Calculated properties

PET-MAD-S 1.6 (machine-learned potential) run on C₃Si₂Ti (P6₃mc, no. 186) finished: second-order elastic constant C44 = 78.00 GPa, Poisson's ratio (Hill) = 0.243, longitudinal sound speed in the polycrystalline material = 10.14 km s⁻¹, transverse elastic wave velocity in the polycrystal = 5.907 km s⁻¹, ΘD (elastic) = 871.5 K
PBEsol run on CdSSeTeZn₂ (Cm, no. 8) finished: mean atomic volume = 24.8 Å^3/atom
r2SCAN-L run on Cs4InF5 (I4) finished: mean atomic volume = 25.4 Å^3/atom
HSE06 run on Al₂Hf (Cmmm, no. 65) finished: ΘD (elastic) = 433.4 K